First-principles data

We ran r2SCAN on PBEsol geometries on randomly placed interstitial O atoms in TiAl (P4/mmm) (11.8 per 100 lattice sites) and found that its density of states at the Fermi level is 0.64 states/(eV atom). When amorphous Mo3Si (melt-quenched) is calculated with GGA-PBEsol (remark: not fully relaxed; a learned potential made the glass), the density of states at the Fermi level is 0.72 states/(eV atom) and the energy above the Pm-3n crystal is 0.354 eV/atom. When randomly placed Al atoms on Co sites in CoAl (Pm-3m) (2.8 per 100 lattice sites, or 6% of the Co sites) is calculated with GGA-PBEsol, the density of states at the Fermi level is 0.51 states/(eV atom). We ran r2SCAN on PBEsol geometries on antisite mixing between the sublattices of iridium monosilicide (Pnma) (S_LRO = 0.90, versus 1 for the ordered crystal and 0 for random site occupancy) (remark: a cell changed shape, which a film might not allow) and found that its density of states at the Fermi level is 0.28 states/(eV atom) and its energy above the perfect crystal is 0.107 eV/atom. We ran PBEsol on rescaled r2SCAN geometries on an unsupported nanowire of diameter 0.49 nm with its axis along [0001], made of ruthenium metal (P6₃/mmc) (6 atoms in one repeat length) and found that its density of states at the Fermi level is 1.01 states/(eV atom). We ran RPBE on rescaled r2SCAN geometries on a free-standing 0.61 nm diameter [100] nanowire of Cu (Fm-3m) (9 atoms per repeat) and found that its density of states at the Fermi level is 0.641 states/(eV atom). When a freestanding 1.79 nm thick membrane with (100) surface orientation, made of nickel monosilicide (Pnma) (28 atomic layers thick, Si surface and Ni subsurface layers on each side, 0.87 Å apart before relaxation) is calculated with RPBE on rescaled r2SCAN geometries, the density of states at the Fermi level is 0.492 states/(eV atom). When H atoms randomly occupying interstitial sites in molybdenum (Im3̄m) (6.0 defects per 100 lattice sites) is calculated with r2SCAN on PBEsol geometries, the density of states at the Fermi level is 0.54 states/(eV atom).